At the PBEsol level, the (110) surface plane of Sb$_4$Se$_3$Te$_3$ in No. 2 (7.0-Å-thick slab) shows an EA of 4.25 eV.